Compound, Case, Theory, Remark, Result
"missing O atom with S added, near the boundary of amorphous Al₂O₃ on amorphous In₃GaZn₂O₈", 0.4 Å into the amorphous In3GaZn2O8 from interface 1, HSE, one site in one model; a lower structure may be missing; includes a wider rearrangement of the stack; not checked against measurements, binding energy (positive if bound) relative to a free S atom (charge +2 before and after) 2.11 eV
the first intermediate in the aqueous cleavage of the Si-O bond of Si(C2H5)(OH)2-OSiH3 (a cluster model of a low-k film or a silane's monolayer) by HF with H3O⁺, "3 further explicit waters, etchant at 1 mol/L, its parts already together, associative path; at this point: adduct", B3LYP-D4/C-PCM, -, Si-O distance (bond to the leaving group) 1.653 Å; Si-F distance (new bond) 1.710 Å; angle between the new bond and the bond to the leaving group 94 degrees
perovskite compound SrHfO₃, "(111) film at -2% biaxial strain, space group P21/c, pseudocubic axes a ≤ b ≤ c", GGA-PBEsol, the same calculation in r2SCAN+rVV10 missed its lab check; r2SCAN+rVV10 missed a lab check of how strain shifts anatase's soft mode, soft-mode frequency along a 128 cm-1; soft-mode frequency along b 192 cm-1; soft-mode frequency along c 192 cm-1; soft-mode share of the ionic permittivity along a 0.15; soft-mode share of the ionic permittivity along b 0.20; soft-mode share of the ionic permittivity along c 0.20
"Al₂O₃ (amorphous, 7.2 surface F per nm²)", "surface Al atom (bonded to 3 O and F, and to Cl of the adsorbate; 1.4 Å below the adsorbate-free surface's top heavy atom) beside intact adsorbed BCl3, coverage 0.90 per nm²", r2SCAN+rVV10, "one small patch, and a learned potential made the glass; the surface is metastable, as it has a lower form; partly dissociated, with a bond stretched by over 18%; at best metastable, as a reacted form is lower; a bond of the surface opens", shortest bond length Al-O 1.73 Å; longest bond length Al-O 1.92 Å; bond length Al-F 1.80 Å; bond length Al-Cl (to the adsorbate) 2.25 Å
"one Li atom on suspended single-layer 1H-MoTe₂ with two vertically aligned Te vacancies, one per face", -, r2SCAN+rVV10, this method missed its lab check, "binding energy (at its deepest site, against the free atom, positive if bound) 2.35 eV; energy relative to the free atom (at the transition state for passing through) -0.79 eV; energy relative to bulk Li (at its deepest site) -0.73 eV; energy relative to bulk Li (at the transition state for passing through) 0.83 eV; energy relative to an adatom on the pristine sheet (at its deepest site) -0.86 eV; energy relative to an adatom on the pristine sheet (at the transition state for passing through) 0.70 eV"
"(3-aminopropyl)triethoxysilane adsorbed on 4H-SiC(0001), with one OH on each top Si atom", "coverage 0.56 per nm², intact", rev-vdW-DF2//r2SCAN+rVV10, not checked against measurements; an idealized termination, adsorption energy (negative if bound) -1.09 eV
gas-phase reaction Cr(CO)5(py) → Cr(CO)5 + pyridine, py: pyridine, ωB97M-V//PBE0-D3(BJ), this method missed its lab check, bond dissociation enthalpy at 298 K 129.5 kJ/mol; Gibbs energy of reaction at 298 K and 1 bar 78 kJ/mol; Gibbs energy of reaction at 500 K and 1 bar 40 kJ/mol; Gibbs energy of reaction at 700 K and 1 bar 2 kJ/mol
MnP-structured RhSi(010) with 1 O adatom/cell, 142 Å² surface cell, r²SCAN, -, mean Si-O bond length between added atoms and the substrate 1.71 Å
a-In–Ga–Zn–O with cation ratio In:Ga:Zn = 10:1:1, "O atom (bonded to 3 In and 1 Zn; 2.75 Å from the defect) at an O vacancy (charge +2; the missing O was bonded to 2 In and 1 Ga; nearest metals In at 2.0 Å, In at 2.2 Å, Ga at 2.3 Å, In at 3.6 Å and Zn at 3.8 Å)", r²SCAN, such values missed their lab check; a learned potential made the glass; includes a lasting rearrangement of the glass, quadrupole coupling C_Q of ¹⁷O 1.24 MHz; field-gradient asymmetry η 0.74
oxygen-deficient Al-doped rutile TiO₂ (2 Ti-site Al and 1 O vacancy in 16 f.u.), "lowest arrangement found, (100) film at +1% biaxial strain, space group P1, the ideal rutile cell's axes", GGA-PBEsol, not checked against measurements; the rutile cell can't hold a distortion that may lower it; undoped rutile TiO2 comes out much too soft; includes local shifts around the defects, mean polar displacement of Ti along a 0.037 Å; mean polar displacement of Ti along b 0.039 Å; mean polar displacement of Ti along c 0.058 Å
gas-phase dissociative electron attachment e⁻ + BH3(NMe3) → BH2(NMe3) + H⁻, -, r2SCAN-D4//ωB97X-D3(BJ), not checked against measurements, thermochemical threshold energy at 0 K 3.43 eV
clean (001) surface of C54-TiSi₂, "reaction MoO2Cl2 → MoO2Cl* + Cl* at a full inhibitor layer of acetic acid (bound by AcOH → C2H3O2* + H*; 3.2 per nm²), less one molecule per cell,, 1.57 nm² cell", r2SCAN+rVV10, not checked against measurements; the slab has a lower form, transition-state energy (relative to the separated reactants) -3.14 eV; reaction energy (from the separated reactants to the adsorbed products) -3.47 eV